Simulation summary

[DFT (r2SCAN)] N-doped Σ3 (111)[1-10] coherent twin grain boundary of fcc Cu, interstitial segregant, 1.51 atoms/nm² of boundary: nearest-neighbor N-Cu distance (shortest) = 1.91 angstrom, net Bader charge of the N solute atom = -1.26 e, additional expansion perpendicular to the boundary plane vs. the clean boundary = 0.07 angstrom